Simulation summary

* NaTl-type LiGa: GGA-PBEsol density of states within about 0.2 eV of the Fermi level 0.181 states/eV per atom, mean Fermi velocity 5.035 10⁵ m/s